DFT results

formula & symmetry & system & method & remark & result \\
\hline
quartz (SiO$_2$) & P3$_2$21 & carbon-hydrogen pair (C$_{O}$–H$_{i}$), charge 0, spin 1/2, about C1 symmetry, nucleus: Si with 3 O at 1.61 to 1.62 Å and 1 C at 1.80 Å, 1.8 Å from the atom with the most spin, mean of 2 alike & r2SCAN on HSE06 geometries & - & net spin on the atom (in its Voronoi cell) 0.016 electrons \\
low-density a-InGaZnO$_4$ model with ρ = 5.24 g·cm⁻³ & - & Ga atom (bonded to 4 O at 1.78 to 1.93 Å), defect-free quenched configuration #8 & LAK on r2SCAN geometries & such values missed their lab check; a learned potential made the glass & quadrupole coupling C_Q of ⁷¹Ga -31.5 MHz \\
organosilicate glass (SiCOH) with CH2 as a quarter of its bridges (modelled as Si32C16O48H32) & - & reaction Si-O + HCl → Si-Cl + H-O of one molecule with one Si-O bond, at one 1.63 Å bond picked for a low transition state, with the attacked Si bonded to 3 O and 1 C, and the leaving O to 2 Si at an angle of 130° to the bond & r2SCAN+rVV10 & this method missed its lab check on reaction energies; the glass is a bond-switching model; the attacked bond doesn't fully break & reaction energy (from the free gas and the empty glass, negative if favourable) 0.53 eV \\
transition state 1 of the Si(OH)F$_2$-OSiH$_3$ + HF$_2$⁻ reaction in water (Si–O scission, cluster model of SiO$_2$) & - & 1 further explicit water, etchant at 1 mol/L, associative path; at this point: Si-F forms and H transfer & B3LYP-D4/C-PCM & - & Si-O distance (bond to the leaving group) 1.619 Å; magnitude of the imaginary frequency 182 cm-1; Si-F distance (forming bond) 2.276 Å; angle between the forming bond and the bond to the leaving group 81 degrees \\